DFT results

[DFT-r2SCAN] (112̄0)-oriented hexagonal InAl₃P₄ surface [P6₃mc, No. 186]: surface energy = 0.9 J/m2
[RPBE] (1 1 0)-oriented beta-Mn-type Mo₃Al₂C surface: adsorption energy of N by RPBE = -0.95 eV
[DFT-r2SCAN] PdTiRuO6 [Cmmm]: largest atomic moment = 0.98 μB, magnetisation = 0.00 T, size of the spin polarisation at Fermi level = 0.00 %, lead of parallel spins over the best other order = -52 meV per magnetic atom
[r2SCAN+U] orthorhombic BiFe₂O₅ [Pbam, No. 55]: magnetic moment = 0.0 μB/atom
[r2SCAN+rVV10] orthorhombic CaY₃MgInSe₈ [Pmn2₁, No. 31]: calculated band gap = 2.3 eV
[DFT-HSE06] Y3TaO7 [C2221]: scattering efficiency of the strongest Raman line above 50 cm⁻¹ in HSE06 = 67.1 10⁻⁹ per cm and steradian, scattering efficiency of all the Raman lines above 50 cm⁻¹, longitudinal ones aside, in HSE06 = 399.9 10⁻⁹ per cm and steradian, share of the strongest Raman line in the spectrum's area, in HSE06 = 17 %, highest vibration at Γ, without the longitudinal shift, in HSE06 = 907 cm⁻¹
[r2SCANh] cubic Mg₂₄Cd₆AuGaS₃₂ [P4̄3m, No. 215]: magnetic moment = 0.0 μB/atom
[DFT-HSE06] monoclinic Bi₄Te₅S [Cm, No. 8]: calculated band gap = 0.8 eV
[DFT-r2SCAN] tetragonal TaPt₅Si [P4/mmm, No. 123]: shear modulus = 73 GPa, Young's modulus = 200 GPa
[DFT-r2SCAN] hexagonal CsY₃Al₄Te₂ [P6̄m2, No. 187]: surface energy of the lowest termination of the easiest face = 0.37 J/m²
[r2SCAN+U+rVV10] (0 1 2̄)-oriented triclinic Cu₄O₄N surface [P1̄, No. 2]: surface energy = 1.2 J/m2
[TASK] orthorhombic Hf₃Pt₃CuInSn₂ [Imm2, No. 44]: calculated band gap = 0.1 eV
[DFT-r2SCAN] (101̄2)-oriented hexagonal ZrTaC₂ surface [P6₃/mmc, No. 194]: surface energy = 2.4 J/m2
[DFT-r2SCAN] monoclinic V₄Ni₁₂Cu₃Ga [P2₁/m, No. 11]: bulk modulus = 215 GPa
[DFT-r2SCAN] (101̄1)-oriented hexagonal MgO surface [P6₃/mmc, No. 194]: surface energy = 1.9 J/m2 [experiment: MgO (Fm-3m): mean surface energy 1 J/m² (298 K, in vacuum or inert gas)]
[DFT-HSE06] CaPoO3 [Pna21]: calculated band gap = 4.3 eV